Ru2CoAl4 (space group P4/mmm) by MACE-MPA-0 (machine-learned potential) → lowest zone-center optical phonon frequency (negative if imaginary) 105.6 cm^-1
Cu3Ag (space group Pmm2) by SevenNet-l3i5 (machine-learned potential) → lowest zone-center optical phonon frequency (negative if imaginary) 81.13 cm^-1
In2Ga3P4As (space group R3m) by PET-OMAD-S (machine-learned potential) → lowest zone-center optical phonon frequency (negative if imaginary) 37.18 cm^-1
Hf2TaSi2Ge (space group Cmmm) by PET-MAD-S 1.6 (machine-learned potential) → lowest zone-center optical phonon frequency (negative if imaginary) -56.71 cm^-1
PdS (space group P6_3/mmc), +2% (0001) biaxial strain by MACE-MPA-0 (machine-learned potential) → lowest zone-center optical phonon frequency (negative if imaginary) 55.45 cm^-1
HfV5Cr2 (space group I4/mmm) by DFT (PBEsol) → lowest zone-center optical phonon frequency (negative if imaginary) 122.7 cm^-1
C28H16N2 (space group C2/c), P = 4.5 GPa by r2SCAN+D3(BJ) (remark: doubtful: the cell isn't fully relaxed) → lowest zone-center optical phonon frequency (negative if imaginary) -25.26 cm^-1
In4Ga3P5Sb2 (space group R3m) by PET-OMat-S (machine-learned potential) → lowest zone-center optical phonon frequency (negative if imaginary) -26.58 cm^-1